DFT results

Formula	Case	Method	Remark	Result
a-InGaZnO (In:Ga:Zn = 4:2:3)	O atom (bonded to 1 In and 2 Zn; 3.58 Å from the defect) at an O vacancy (charge 0; the missing O was bonded to 3 In and 1 Zn; nearest metals In at 1.9 Å, In at 2.2 Å, Zn at 2.3 Å, In at 2.3 Å and Zn at 3.2 Å)	HSE06 on r²SCAN geometries	such values missed their lab check; a learned potential made the glass; it may ionize in a larger cell	oxygen-17 quadrupolar coupling C_Q 4.21 MHz
Cu(cyclo[CCHCHCHCH]) adsorbed on Al-terminated θ-CuAl2(001)	-	rev-vdW-DF2	this method missed its lab check	formation energy w.r.t. Cu(s) + CH$_{4}$(g) + H$_{2}$(g) 5.51 eV
reaction Ir(cod)(Cp)* + O* → Ir(Cp)* + cyclo[CH(O)CH2CH2CHCHCH2CH2CH]* on Ir(211)	cod: 1,5-cyclooctadiene	r²SCAN+rVV10//rev-vdW-DF2	this method puts whole depositions too far uphill	reaction energy at infinite separation of the adsorbed species -2.85 eV
BH2Cl adsorbed on W(110)	-	rev-vdW-DF2	-	shortest B-W distance (adsorbate B, surface W) 2.28 angstrom; shortest H-W distance (adsorbate H, surface W) 1.96 angstrom; shortest Cl-W distance (adsorbate Cl, surface W) 2.55 angstrom; length of the longest B-H bond within the adsorbed species 1.29 angstrom; d(B–Cl) in the adsorbate 1.89 angstrom
hydroxylated monoclinic ZrO$_{2}$ ($\bar{1}$11) surface with a bridging OH density of 4.5 nm⁻²	tetrakis(dimethylamido)hafnium adsorbed on a full inhibitor layer of butanal (bound by butanal + H* → C4H9O*; 3.0 per nm²), 1.33 nm² of surface per supercell	HSE06-D3(BJ)//r²SCAN+rVV10	not checked against measurements	molecular ΔE$_{ads}$ (negative for binding) -0.86 eV
rutile TiO$_{2}$ codoped with 1 La_Ti and 1 Ta_Ti per 8 f.u.	lowest-energy configuration in the search, zero-stress geometry, symmetry P1, a ≤ b along the parent rutile axes	r²SCAN+rVV10	not checked against measurements; the rutile cell is partly reconstructed; from finite fields, so perhaps 2-3% low	electronic contribution to the permittivity along a 4.78; clamped-ion permittivity along the b axis 4.80; optical permittivity ε$_{∞}$ along c 5.84
reaction SiClI* → SiCl* + I* on Si-terminated ZrSi2(021) (axes c < a < b)	-	r²SCAN+rVV10//rev-vdW-DF2	not checked against measurements	reaction energy at infinite separation of the adsorbed species -1.10 eV
an O vacancy in amorphous In-Ga-Zn oxide (In:Ga:Zn = 1:3:6)	154-atom sample no. 6, Fermi level at the conduction band minimum, against ½O2	HISS	a learned potential made the glass; not checked against measurements	formation energy at the most stable site in charge state +2 3.44 eV; formation energy at the most stable site in charge state 0 2.63 eV